r2SCAN shifted to the HSE06 gap gives potassium lithium cerium oxide (K2Li2CeO4) (C2/m) a principal refractive index at 589 nm (axis inclined 12° to c) of 1.77, a refractive index at 589 nm for light polarized along b of 1.87 and a real part of the refractive index at 589 nm with the electric field 10° off the a axis of 1.88. r2SCAN+rVV10 shifted to the HSE06 gap predicts that C8H12CuN6O6 (P-1) has a principal refractive index at 589 nm (axis inclined 52° to c) of 1.47, a real part of the refractive index at 589 nm with the electric field 38° off the a axis of 1.89 and an index of refraction at 51° to the b-axis for a wavelength of 589 nm of 1.98. r2SCAN shifted to the HSE06 gap predicts that cadmium scandium neptunium oxide (CdScNpO6) (P-31c) has an ordinary index no at 589 nm (E ⊥ c) of 2.34 and a n (E ∥ c, λ = 589 nm) of 2.13. r2SCAN+rVV10 shifted to the HSE06 gap predicts that Ag(XeF2)2(PF6) (I4/mcm) has an ordinary index no at 589 nm (E ⊥ c) of 1.93 and a n (E ∥ c, λ = 589 nm) of 2.18. r2SCAN shifted to the HSE06 gap predicts that BeSnAsP (I212121) has a na(589 nm) of 3.85, a refractive index at 589 nm for light polarized along b of 3.81 and a n (E ∥ c, λ = 589 nm) of 3.56. r2SCAN+rVV10 shifted to the HSE06 gap predicts that thallium terbium holmium sulfide (Tl2TbHoS4) (P2/m) has a refractive index at 589 nm for light polarized along b of 2.73, a na(589 nm) of 2.73 and a refractive index along c* at a wavelength of 589 nm of 2.82. r2SCAN+rVV10 shifted to the HSE06 gap predicts that cesium praseodymium holmium selenide (Cs3Pr2HoSe6) (C2/m) has a refractive index along c* at a wavelength of 589 nm of 2.36, a refractive index at 589 nm for light polarized along b of 2.48 and a na(589 nm) of 2.48. r2SCAN+rVV10 shifted to the HSE06 gap predicts that gold gallium aluminum selenide (Au2GaAlSe4) (I-4) has an ordinary index no at 589 nm (E ⊥ c) of 3.26 and a n (E ∥ c, λ = 589 nm) of 3.09.